DFT results

a free-standing (-111) film of 6 cation layers cut from monoclinic (P21/c) ZrO2, with 2 H2O taken up on each face, doped with 2 La for Zr and 1 O vacancy per 44 Å² cell, dopants in the second cation layer by r2SCAN+rVV10 (remark: this method missed its lab check) => segregation energy from the film's middle (negative if favorable) -0.170 eV per La